Relaxed structures from a DFT study of these cases:
- a C dangling bond (backed by three Si) with added OH near the interface of Al2O3 on 4H-SiC(0001)
- a C dangling bond (backed by three Si) near the interface of Al2O3 on 4H-SiC(0001)

They can include metastable forms and reference structures, such as a clean host or a free molecule. Learned potentials proposed many of the starting structures, and made any amorphous part.

A periodic cell (Al50C75H4O82Si75), relaxed in r2SCAN:
286
Lattice="11.0974 0 0 -0.4268 11.0892 0 0.2194 0.2714 24.2736" pbc="T T T"
C 8.168 0.767 0.129
C 10.323 3.049 0.216
C 7.317 3.718 0.187
C 4.275 4.394 0.155
C 6.483 6.626 0.232
C 0.43 8.163 0.21
C 5.588 9.583 0.227
C 0.072 0.066 0.312
C 5.209 1.419 0.314
C 2.233 2.264 0.34
C 3.423 7.463 0.283
C 8.679 8.893 0.263
C 2.579 10.392 0.345
C 1.29 5.19 0.379
C 9.456 5.947 0.431
Si 8.595 2.491 0.785
Si 5.615 3.222 0.801
Si 4.737 6.143 0.761
Si 6.888 8.362 0.804
Si 8.989 10.656 0.843
Si 6.511 0.201 0.879
Si 0.45 1.829 0.905
Si 7.724 5.414 0.898
Si 1.702 6.969 0.875
Si 3.929 9.146 0.928
Si 0.868 9.83 0.925
Si 3.509 1.002 0.989
Si 2.644 4.007 0.976
Si 9.906 7.665 0.992
Si 10.702 4.709 1.057
C 8.597 2.489 2.724
C 5.599 3.216 2.727
C 4.734 6.184 2.705
C 6.911 8.399 2.728
C 9.029 10.638 2.75
C 6.479 0.25 2.771
C 3.474 1.015 2.833
C 0.496 1.774 2.784
C 2.617 3.979 2.83
C 7.729 5.431 2.788
C 1.745 6.929 2.782
C 9.875 7.671 2.847
C 3.888 9.159 2.797
C 0.899 9.884 2.8
C 10.714 4.706 2.887
Si 1.756 0.52 3.428
Si 9.864 1.272 3.398
Si 6.893 1.992 3.373
Si 3.913 2.749 3.43
Si 8.992 4.2 3.436
Si 6.014 4.951 3.38
Si 3.046 5.718 3.411
Si 8.157 7.162 3.416
Si 5.188 7.905 3.37
Si 2.184 8.65 3.427
Si 10.289 9.403 3.433
Si 7.326 10.119 3.398
Si 4.345 10.865 3.431
Si 0.912 3.483 3.465
Si 0.056 6.444 3.468
C 1.758 0.524 5.312
C 9.869 1.27 5.298
C 6.882 2 5.282
C 3.902 2.745 5.315
C 0.912 3.479 5.338
C 9.005 4.213 5.322
C 6.018 4.96 5.284
C 3.043 5.708 5.307
C 0.055 6.441 5.342
C 8.157 7.174 5.308
C 5.178 7.913 5.28
C 2.186 8.654 5.316
C 10.294 9.406 5.317
C 7.316 10.127 5.294
C 4.325 10.872 5.313
Si 6.461 0.273 5.923
Si 3.469 1.017 5.934
Si 0.479 1.754 5.944
Si 8.579 2.493 5.936
Si 5.612 3.239 5.926
Si 2.622 3.98 5.943
Si 7.726 5.452 5.931
Si 4.751 6.195 5.929
Si 9.863 7.677 5.94
Si 6.88 8.406 5.931
Si 3.899 9.145 5.934
Si 0.907 9.886 5.942
Si 9.013 10.634 5.933
Si 10.718 4.712 5.953
Si 1.763 6.931 5.953
C 6.448 0.273 7.807
C 3.466 1.022 7.814
C 0.481 1.754 7.825
C 8.574 2.496 7.823
C 5.612 3.247 7.812
C 2.618 3.979 7.827
C 10.718 4.713 7.833
C 7.735 5.463 7.813
C 4.75 6.2 7.82
C 1.762 6.927 7.835
C 9.865 7.684 7.815
C 6.873 8.412 7.818
C 3.892 9.15 7.826
C 0.91 9.882 7.824
C 9.009 10.638 7.815
Si 8.142 0.768 8.45
Si 5.179 1.518 8.434
Si 10.285 2.981 8.448
Si 4.329 4.474 8.45
Si 10.725 11.112 8.447
Si 2.193 2.254 8.454
Si 7.313 3.755 8.466
Si 1.331 5.202 8.467
Si 9.439 5.965 8.455
Si 6.46 6.686 8.467
Si 3.468 7.427 8.466
Si 0.475 8.155 8.461
Si 8.579 8.911 8.452
Si 5.598 9.641 8.47
Si 2.613 10.39 8.46
C 8.118 0.765 10.343
C 5.175 1.535 10.303
C 10.271 2.971 10.328
C 4.326 4.471 10.344
C 9.455 5.985 10.326
C 8.573 8.922 10.329
C 10.727 11.101 10.328
C 2.197 2.263 10.361
C 7.319 3.78 10.383
C 1.328 5.189 10.369
C 6.465 6.685 10.355
C 3.456 7.425 10.364
C 0.482 8.146 10.355
C 5.583 9.638 10.375
C 2.609 10.405 10.362
Si 0.475 1.746 10.914
Si 8.553 2.486 10.908
Si 5.617 3.25 10.936
Si 8.996 10.642 10.922
Si 6.403 0.279 10.989
Si 3.486 1.048 10.964
Si 2.621 3.986 10.955
Si 10.691 4.713 10.952
Si 7.787 5.525 11.049
Si 4.762 6.201 10.961
Si 1.751 6.903 10.977
Si 9.857 7.708 10.976
Si 6.872 8.408 11.008
Si 3.876 9.149 10.973
Si 0.906 9.867 10.959
H 0.502 1.706 12.39
O 10.588 4.666 12.536
H 4.728 6.172 12.452
O 6.176 0.338 12.618
O 3.622 1.139 12.638
O 8.433 2.425 12.567
O 5.594 3.183 12.607
O 2.757 4.006 12.633
O 1.83 6.86 12.642
O 9.747 7.895 12.628
O 6.907 8.28 12.606
O 3.747 9.246 12.625
O 0.885 9.676 12.603
O 9.074 10.735 12.555
O 8.012 5.694 12.68
Al 4.246 10.825 13.491
Al 3.975 2.888 13.577
Al 8.118 7.443 13.571
Al 9.349 4.14 13.672
Al 2.004 8.497 13.689
Al 10.171 9.452 13.702
Al 9.562 1.068 13.755
Al 6.897 2.366 13.755
Al 2.543 5.443 13.926
O 10.316 2.647 14.153
O 10.499 11.151 14.403
O 7.955 1.037 14.607
O 5.112 1.938 14.639
O 7.735 3.778 14.585
O 8.696 8.932 14.621
O 2.71 10.169 14.604
O 3.911 4.404 14.723
O 2.872 7.108 14.736
O 0.463 8.767 14.784
O 2.055 1.739 14.852
Al 1.111 11.108 14.871
O 1.249 4.591 14.955
Al 0.706 2.841 15.057
O 9.741 5.272 15.054
O 5.159 10.437 15.125
O 7.598 6.852 15.239
Al 7.89 5.162 15.719
Al 6.664 11.198 15.775
Al 0.122 5.537 15.967
Al 3.826 9.636 16.075
Al 8.128 8.413 16.224
Al 4.714 1.429 16.268
Al 4.422 4.433 16.407
Al 2.834 7.192 16.496
O 10.989 2.414 16.644
O 0.968 6.92 16.64
Al 0.369 8.649 16.611
O 0.601 10.723 16.614
O 6.22 4.426 16.665
O 4.523 8.026 16.836
O 6.382 1.415 16.87
O 2.306 8.914 16.854
O 7.349 10.043 16.904
O 3.472 11.151 17.022
O 9.69 8.501 17.144
O 4.038 2.824 17.155
O 8.828 5.07 17.317
O 3.235 5.56 17.265
Al 0.248 0.969 17.572
Al 6.877 3.003 17.601
O 0.307 4.74 17.617
Al 10.016 3.592 17.728
O 7.273 7.475 17.722
Al 1.932 10.482 17.86
O 8.538 2.596 17.985
Al 5.61 7.823 18.227
O 1.856 1.145 18.394
Al 1.843 5.199 18.397
Al 8.619 6.49 18.358
Al 3.287 2.174 18.626
O 0.561 9.101 18.611
O 9.694 11.263 18.592
Al 7.073 10.349 18.68
O 5.499 9.533 18.906
Al 9.871 9.091 18.964
O 6.229 3.549 19.221
O 2.335 3.593 19.209
O 10.56 2.69 19.256
Al 9.108 1.502 19.385
O 9.806 7.267 19.408
O 2.69 10.022 19.354
O 7.352 0.856 19.518
O 4.609 1.268 19.521
O 5.352 6.506 19.534
O 8.15 9.336 19.595
O 1.645 6.452 19.662
Al 4.28 10.549 19.725
O 8.134 5.543 19.779
Al 1.755 8.443 19.818
Al 6.466 5.156 19.951
Al 0.967 2.848 20.098
Al 5.979 2.207 20.379
O 3.32 8.107 20.616
Al 9.427 6.317 20.917
O 10.157 9.654 20.931
O 1.308 1.313 20.998
Al 4.424 6.93 21.087
O 9.523 1.129 21.208
O 0.688 4.174 21.205
Al 1.517 5.819 21.41
Al 8.456 9.21 21.393
Al 10.561 11.305 21.393
O 4.805 3.019 21.494
O 1.323 9.125 21.513
O 4.44 10.281 21.462
O 7.37 2.474 21.637
O 3.385 5.534 21.612
O 11.029 6.841 21.732
O 8.298 7.441 21.732
O 6.488 5.247 21.785
O 5.719 7.934 21.882
O 9.27 4.754 22.026
Al 2.998 9.288 22.04
O 7.222 10.384 21.967
Al 8.13 0.994 22.38
Al 7.671 4.022 22.482
Al 3.97 4.108 22.545
Al -0.017 8.49 22.524
Al 5.705 9.671 22.524
Al 2.11 1.122 22.572
H 5.171 2 22.577
Al 6.886 6.842 22.575
Al 10.838 4.229 22.733
O 0.489 0.49 23.1
O 2.685 2.704 23.094
O 3.492 8 23.132
O 9.386 9.219 23.117
O 2.635 10.812 23.113
O 5.535 1.287 23.183
O 1.231 5.239 23.226
H 9.723 6.268 23.617

A periodic cell (Al50C75H4O82Si75, charge -1, net moment 1 μB), relaxed in r2SCAN:
286
Lattice="11.0974 0 0 -0.4268 11.0892 0 0.2194 0.2714 24.2736" pbc="T T T"
C 8.14 0.764 0.132
C 4.2 4.416 0.079
C 10.309 3.091 0.222
C 7.274 3.703 0.194
C 6.451 6.635 0.164
C 0.425 8.2 0.165
C 5.567 9.595 0.224
C 11.078 0.107 0.309
C 5.095 1.452 0.28
C 3.431 7.523 0.298
C 8.644 8.888 0.279
C 2.17 2.308 0.384
C 1.28 5.239 0.407
C 9.43 5.963 0.425
C 2.59 10.378 0.505
Si 4.705 6.157 0.715
Si 6.462 0.233 0.807
Si 8.581 2.498 0.781
Si 5.541 3.245 0.761
Si 6.867 8.37 0.802
Si 0.834 9.899 0.847
Si 0.416 1.839 0.905
Si 7.693 5.421 0.867
Si 1.695 7.015 0.859
Si 8.955 10.661 0.898
Si 3.421 1.022 0.992
Si 2.609 4.032 1.003
Si 9.889 7.683 0.977
Si 3.922 9.177 0.989
Si 10.681 4.732 1.059
C 6.424 0.288 2.733
C 8.569 2.506 2.726
C 5.554 3.242 2.707
C 4.706 6.202 2.688
C 6.875 8.409 2.73
C 0.452 1.795 2.801
C 7.697 5.452 2.771
C 1.729 6.97 2.775
C 9.859 7.691 2.84
C 0.858 9.917 2.777
C 8.969 10.646 2.791
C 3.428 1.047 2.852
C 2.59 4.011 2.854
C 10.692 4.735 2.893
C 3.88 9.183 2.852
Si 1.713 0.546 3.431
Si 9.83 1.289 3.408
Si 6.855 2.019 3.354
Si 3.878 2.774 3.438
Si 8.966 4.222 3.428
Si 5.982 4.971 3.366
Si 3.021 5.748 3.412
Si 8.134 7.181 3.407
Si 5.164 7.916 3.384
Si 2.153 8.691 3.424
Si 10.257 9.426 3.431
Si 7.269 10.142 3.395
Si 4.307 10.903 3.439
Si 0.881 3.501 3.471
Si 0.039 6.471 3.464
C 1.728 0.546 5.322
C 9.838 1.294 5.311
C 6.851 2.025 5.278
C 3.877 2.771 5.327
C 0.887 3.504 5.348
C 8.98 4.238 5.323
C 5.993 4.982 5.283
C 3.021 5.737 5.314
C 0.036 6.468 5.344
C 8.135 7.197 5.309
C 5.156 7.928 5.297
C 2.159 8.683 5.321
C 10.268 9.428 5.321
C 7.274 10.151 5.299
C 4.3 10.903 5.325
Si 6.432 0.301 5.933
Si 3.441 1.043 5.943
Si 0.452 1.777 5.949
Si 8.549 2.518 5.938
Si 5.586 3.263 5.932
Si 7.701 5.474 5.934
Si 4.728 6.214 5.942
Si 9.842 7.701 5.943
Si 6.854 8.429 5.941
Si 3.877 9.17 5.938
Si 0.88 9.911 5.948
Si 8.982 10.656 5.934
Si 2.598 4.008 5.951
Si 10.695 4.738 5.953
Si 1.743 6.96 5.958
C 6.429 0.301 7.823
C 3.445 1.046 7.826
C 0.461 1.777 7.831
C 8.549 2.523 7.833
C 5.591 3.271 7.825
C 2.601 4.005 7.84
C 10.7 4.74 7.836
C 7.713 5.485 7.825
C 4.732 6.219 7.839
C 1.746 6.952 7.845
C 9.846 7.707 7.823
C 6.855 8.438 7.835
C 3.877 9.175 7.835
C 0.889 9.905 7.83
C 8.988 10.66 7.821
Si 5.159 1.545 8.449
Si 10.266 3.007 8.444
Si 8.126 0.791 8.462
Si 2.172 2.28 8.463
Si 7.285 3.778 8.487
Si 4.311 4.493 8.477
Si 1.314 5.227 8.479
Si 9.42 5.987 8.463
Si 6.441 6.71 8.484
Si 3.453 7.453 8.481
Si 0.458 8.178 8.468
Si 8.563 8.936 8.466
Si 5.58 9.669 8.49
Si 2.594 10.41 8.466
Si 10.706 11.135 8.453
C 5.157 1.556 10.319
C 10.261 2.998 10.319
C 9.441 6.006 10.336
C 8.566 8.948 10.345
C 10.718 11.124 10.337
C 8.114 0.79 10.361
C 2.179 2.286 10.37
C 7.293 3.799 10.412
C 4.312 4.489 10.381
C 1.316 5.212 10.384
C 6.452 6.712 10.375
C 3.449 7.455 10.381
C 0.473 8.168 10.36
C 5.576 9.672 10.41
C 2.596 10.42 10.362
Si 0.457 1.772 10.915
Si 8.553 2.517 10.905
Si 6.397 0.321 11.01
Si 3.466 1.058 10.958
Si 5.588 3.258 11.014
Si 2.606 4.004 10.987
Si 10.678 4.733 10.96
Si 4.748 6.225 10.982
Si 1.743 6.928 10.99
Si 9.852 7.728 10.983
Si 6.869 8.435 11.03
Si 3.865 9.182 11.008
Si 0.899 9.887 10.968
Si 8.996 10.666 10.951
Si 7.771 5.547 11.067
H 0.461 1.746 12.393
O 10.566 4.652 12.543
H 4.715 6.2 12.476
O 3.57 1.118 12.617
O 8.478 2.466 12.565
O 1.839 6.891 12.649
O 9.774 7.903 12.634
O 6.932 8.313 12.626
O 0.897 9.694 12.615
O 9.118 10.76 12.585
O 6.21 0.453 12.65
O 5.565 3.13 12.68
O 2.721 4.009 12.664
O 8.003 5.717 12.697
O 3.737 9.294 12.658
Al 8.141 7.473 13.593
Al 4.284 10.962 13.607
Al 6.94 2.319 13.669
Al 3.718 2.728 13.734
Al 9.319 4.144 13.678
Al 2.099 8.531 13.677
Al 10.259 9.443 13.732
Al 9.622 1.063 13.805
Al 2.581 5.445 13.942
O 10.306 2.671 14.233
O 10.588 11.166 14.434
O 7.988 1.034 14.593
O 7.704 3.76 14.57
O 8.78 8.912 14.643
O 2.783 10.247 14.645
O 4.868 1.686 14.708
O 2.109 1.876 14.703
O 2.962 7.112 14.706
O 3.839 4.294 14.811
O 0.559 8.753 14.804
O 1.217 4.673 14.919
Al 1.214 11.19 14.867
O 9.682 5.33 15.036
Al 0.729 2.929 15.058
O 5.296 10.329 15.09
O 7.563 6.888 15.252
Al 7.789 5.176 15.679
Al 6.71 11.19 15.78
Al 0.084 5.644 15.886
Al 3.971 9.611 16.073
Al 8.174 8.404 16.251
Al 4.722 1.456 16.46
Al 4.39 4.393 16.489
Al 2.979 7.204 16.468
O 6.186 4.404 16.627
O 1.096 6.902 16.647
Al 0.518 8.654 16.629
O 0.851 10.835 16.619
O 0.116 2.481 16.691
O 6.434 1.439 16.824
O 4.654 8.01 16.757
O 2.433 8.911 16.872
O 7.464 10.044 16.887
O 9.801 8.474 17.111
O 3.689 11.052 17.124
O 3.259 5.585 17.245
O 8.634 4.975 17.29
O 4.116 2.839 17.406
Al 7.018 3.018 17.476
O 0.109 4.888 17.519
Al 0.542 1.055 17.613
Al 9.986 3.595 17.646
O 8.641 2.44 17.762
O 7.291 7.531 17.806
Al 2.127 10.535 17.918
Al 1.701 5.347 18.223
Al 5.477 7.761 18.329
Al 8.563 6.405 18.365
O 10.409 0.237 18.536
O 2.127 1.181 18.496
O 0.691 9.035 18.561
Al 7.253 10.187 18.66
Al 10.041 8.911 18.917
O 2.104 3.76 18.995
O 5.667 9.508 18.993
Al 3.368 2.417 19.052
O 6.415 3.333 19.214
Al 9.332 1.417 19.296
O 10.419 2.897 19.275
O 7.615 0.73 19.39
O 5.56 6.183 19.422
O 9.818 7.156 19.375
O 3.791 7.817 19.46
O 2.718 10.023 19.497
O 1.561 6.508 19.561
Al 2.035 8.301 19.593
O 8.453 9.386 19.635
O 4.875 1.121 19.677
O 8.254 5.366 19.772
Al 4.367 10.419 19.801
Al 6.618 4.921 19.95
Al 6.44 1.82 20.133
Al 0.824 3.171 20.063
Al 4.444 6.806 20.699
Al 9.398 6.221 20.915
O 1.109 1.709 20.976
O 3.557 2.892 20.997
O 9.609 0.927 21.101
O 10.482 9.585 21.139
O 0.643 4.463 21.179
Al 1.44 6.14 21.359
O 1.761 8.276 21.448
Al 8.579 9.171 21.44
Al 11.267 0.272 21.53
O 3.315 5.702 21.512
O 8.206 7.372 21.622
O 4.379 10.148 21.572
O 7.329 2.243 21.679
O 5.606 7.711 21.734
O 6.504 5.011 21.753
O 10.858 6.805 21.814
Al 2.641 1.6 21.882
O 7.182 10.227 21.969
O 9.24 4.653 22.063
Al 2.796 9.525 22.246
O 1.868 10.994 22.155
Al 8.344 0.803 22.372
Al 7.687 3.85 22.508
Al 3.54 4.18 22.456
Al 6.824 6.689 22.477
Al -0.002 8.453 22.479
Al 5.628 9.364 22.558
Al 10.879 4.304 22.739
H 5.154 0.679 22.828
O 4.994 1.6 23.086
O 9.319 9.064 23.15
O 10.986 0.519 23.205
O 2.498 2.791 23.194
O 1.331 5.292 23.231
O 3.698 8.348 23.22
H 9.701 6.289 23.612

A periodic cell (Al50C75H4O82Si75), relaxed in r2SCAN:
286
Lattice="11.0974 0 0 -0.4268 11.0892 0 0.2194 0.2714 24.2736" pbc="T T T"
C 8.166 0.802 0.102
C 10.314 3.083 0.234
C 7.312 3.743 0.242
C 4.293 4.434 0.164
C 0.421 8.193 0.193
C 5.569 9.634 0.19
C 0.062 0.097 0.274
C 5.155 1.566 0.325
C 2.225 2.312 0.277
C 6.48 6.678 0.256
C 3.422 7.504 0.297
C 8.666 8.926 0.265
C 2.57 10.441 0.339
C 1.28 5.231 0.382
C 9.449 5.98 0.435
Si 6.471 0.27 0.786
Si 8.594 2.524 0.804
Si 4.735 6.183 0.771
Si 6.879 8.412 0.808
Si 8.985 10.688 0.834
Si 0.446 1.862 0.882
Si 5.606 3.311 0.898
Si 2.647 4.05 0.94
Si 7.719 5.458 0.917
Si 1.694 7.008 0.874
Si 3.916 9.192 0.924
Si 0.857 9.864 0.903
Si 3.481 1.06 0.981
Si 9.9 7.701 0.986
Si 10.697 4.747 1.067
C 6.449 0.32 2.712
C 8.592 2.526 2.735
C 4.727 6.231 2.716
C 6.896 8.454 2.726
C 9.019 10.684 2.739
C 3.459 1.069 2.822
C 0.492 1.811 2.767
C 5.597 3.287 2.785
C 2.608 4.021 2.81
C 7.723 5.48 2.803
C 1.737 6.972 2.781
C 9.868 7.713 2.844
C 3.88 9.209 2.792
C 0.888 9.927 2.785
C 10.705 4.747 2.894
Si 1.746 0.561 3.419
Si 9.861 1.313 3.394
Si 6.883 2.041 3.378
Si 3.9 2.802 3.437
Si 8.985 4.243 3.445
Si 6.01 5.013 3.411
Si 3.037 5.758 3.408
Si 8.149 7.214 3.418
Si 5.175 7.953 3.371
Si 2.174 8.693 3.42
Si 10.28 9.445 3.425
Si 7.304 10.178 3.371
Si 4.332 10.918 3.413
Si 0.908 3.523 3.456
Si 0.048 6.486 3.469
C 1.75 0.562 5.305
C 9.864 1.311 5.294
C 6.875 2.04 5.284
C 3.891 2.788 5.319
C 0.906 3.518 5.332
C 8.997 4.254 5.329
C 6.013 5.01 5.305
C 3.034 5.747 5.306
C 0.047 6.481 5.343
C 8.149 7.22 5.31
C 5.169 7.957 5.279
C 2.179 8.695 5.31
C 10.285 9.446 5.31
C 7.302 10.177 5.274
C 4.319 10.918 5.299
Si 6.452 0.316 5.919
Si 3.461 1.058 5.929
Si 0.473 1.792 5.939
Si 8.572 2.532 5.937
Si 5.604 3.282 5.929
Si 2.612 4.022 5.946
Si 7.72 5.496 5.942
Si 4.74 6.239 5.936
Si 9.857 7.718 5.941
Si 6.87 8.454 5.926
Si 3.892 9.188 5.928
Si 0.898 9.925 5.936
Si 9.004 10.675 5.924
Si 10.712 4.751 5.952
Si 1.757 6.971 5.953
C 6.443 0.311 7.803
C 3.46 1.056 7.808
C 0.475 1.789 7.819
C 8.567 2.533 7.826
C 5.606 3.284 7.815
C 2.611 4.018 7.83
C 10.713 4.75 7.833
C 7.729 5.5 7.824
C 4.741 6.238 7.825
C 1.756 6.963 7.837
C 9.86 7.719 7.817
C 6.866 8.453 7.816
C 3.888 9.188 7.821
C 0.903 9.917 7.817
C 9.003 10.673 7.807
Si 8.139 0.802 8.445
Si 5.173 1.555 8.429
Si 2.187 2.289 8.447
Si 10.281 3.017 8.445
Si 10.72 11.145 8.441
Si 7.304 3.79 8.476
Si 4.323 4.51 8.456
Si 1.323 5.238 8.473
Si 9.434 5.999 8.462
Si 6.452 6.726 8.47
Si 3.462 7.466 8.469
Si 0.47 8.191 8.463
Si 8.573 8.946 8.45
Si 5.592 9.681 8.47
Si 2.606 10.422 8.452
C 8.123 0.794 10.338
C 5.17 1.564 10.296
C 10.271 3.002 10.323
C 9.448 6.013 10.335
C 8.57 8.95 10.326
C 2.605 10.429 10.348
C 10.727 11.129 10.324
C 2.192 2.29 10.35
C 7.31 3.807 10.4
C 4.32 4.502 10.352
C 1.318 5.219 10.379
C 6.456 6.723 10.355
C 3.453 7.463 10.368
C 0.478 8.177 10.357
C 5.584 9.681 10.38
Si 3.479 1.066 10.94
Si 0.472 1.775 10.907
Si 8.559 2.513 10.903
Si 9 10.665 10.921
Si 6.409 0.324 10.982
Si 5.602 3.273 10.958
Si 2.613 4.011 10.954
Si 10.677 4.739 10.968
Si 4.755 6.235 10.964
Si 1.749 6.934 10.98
Si 9.853 7.735 10.976
Si 6.868 8.444 11.01
Si 3.877 9.189 10.977
Si 0.909 9.896 10.962
Si 7.772 5.559 11.058
H 0.498 1.735 12.383
H 4.721 6.203 12.457
O 6.216 0.44 12.624
O 3.601 1.132 12.604
O 8.466 2.424 12.562
O 5.563 3.161 12.628
O 2.736 4.005 12.629
O 10.544 4.664 12.553
O 1.838 6.884 12.643
O 9.749 7.907 12.629
O 6.906 8.328 12.608
O 3.77 9.297 12.626
O 0.91 9.706 12.609
O 9.096 10.735 12.555
O 7.967 5.744 12.686
Al 4.276 10.894 13.535
Al 3.901 2.813 13.592
Al 8.099 7.457 13.569
Al 6.895 2.262 13.681
Al 9.353 4.071 13.704
Al 2.045 8.504 13.684
Al 10.182 9.431 13.717
Al 9.589 1.038 13.768
Al 2.559 5.426 13.924
O 10.337 2.614 14.189
O 10.516 11.126 14.425
O 7.98 0.988 14.588
O 5.024 1.767 14.602
O 7.722 3.71 14.56
O 8.702 8.913 14.636
O 2.752 10.168 14.618
O 3.88 4.332 14.727
O 2.917 7.088 14.729
O 2.09 1.729 14.779
O 0.499 8.754 14.775
Al 1.144 11.081 14.836
O 1.242 4.588 14.935
Al 0.75 2.828 15.051
O 9.708 5.212 15.116
O 5.237 10.331 15.096
O 7.596 6.836 15.241
Al 7.819 5.124 15.674
Al 6.701 11.145 15.768
Al 0.123 5.532 15.95
Al 3.901 9.574 16.059
Al 8.146 8.361 16.244
Al 4.749 1.413 16.299
Al 4.403 4.394 16.403
Al 2.858 7.159 16.493
O 6.19 4.402 16.553
O 0.998 6.898 16.618
Al 0.408 8.633 16.611
O 0.671 10.682 16.602
O 11.129 2.391 16.662
O 6.431 1.413 16.801
O 2.349 8.886 16.847
O 4.545 7.96 16.871
O 7.366 9.995 16.925
O 3.586 11.083 17.03
O 9.724 8.496 17.112
O 4.037 2.792 17.17
O 8.641 4.852 17.349
O 3.216 5.517 17.256
Al 7.058 3.022 17.432
Al 0.34 0.917 17.559
O 0.245 4.761 17.601
Al 10.04 3.519 17.678
O 8.661 2.371 17.788
O 7.249 7.394 17.75
Al 2.034 10.471 17.815
Al 5.59 7.718 18.293
O 1.945 1.103 18.359
Al 1.804 5.198 18.385
Al 8.392 6.231 18.446
O 0.558 8.96 18.623
Al 3.301 2.192 18.667
Al 7.089 10.273 18.691
O 9.846 11.28 18.665
Al 9.878 8.84 18.927
O 6.448 3.419 19.04
O 5.52 9.461 18.96
O 2.28 3.583 19.191
Al 9.165 1.457 19.31
O 10.501 2.77 19.292
O 9.697 7.043 19.335
O 2.694 9.99 19.345
O 7.398 0.807 19.503
O 4.615 1.235 19.562
O 5.284 6.384 19.588
O 8.209 9.283 19.579
O 1.676 6.43 19.679
Al 4.288 10.5 19.74
Al 1.78 8.411 19.828
O 7.921 5.423 19.916
Al 0.923 2.874 20.114
Al 6.209 4.866 20.126
Al 6.078 2.143 20.199
O 3.346 8.12 20.642
O 1.324 1.312 20.95
Al 9.358 6.225 20.924
O 5.01 3.522 20.975
O 10.178 9.558 20.956
Al 4.399 6.896 21.122
O 9.564 1.095 21.159
O 0.688 4.173 21.241
Al 10.608 11.246 21.27
Al 1.528 5.804 21.438
Al 8.469 9.17 21.392
O 1.339 9.134 21.515
O 4.461 10.309 21.489
O 7.286 2.369 21.748
O 3.374 5.529 21.709
O 10.997 6.835 21.685
O 8.307 7.416 21.745
O 5.73 7.908 21.868
O 7.234 10.359 21.948
O 9.267 4.697 22.047
O 6.491 5.233 21.972
Al 3.001 9.319 22.055
Al 8.257 0.932 22.353
Al 4.16 4.031 22.494
Al 7.679 4.01 22.55
Al -0.039 8.488 22.481
Al 5.719 9.61 22.5
Al 2.079 1.158 22.56
Al 6.894 6.841 22.606
H 6.004 2.132 22.702
Al 10.843 4.238 22.758
O 0.465 0.504 23.049
O 2.644 2.769 23.009
O 5.133 2.064 23.148
O 3.526 8.053 23.149
O 9.36 9.228 23.124
O 2.643 10.869 23.105
O 1.168 5.309 23.245
H 9.717 6.296 23.62
